Computed values

orthorhombic TiWTa₂Ge₄Si₄ (#21) by r2SCAN+rVV10 (remark: doubtful: it includes the strain energy of another functional's geometry) => ΔEf -0.2 eV/atom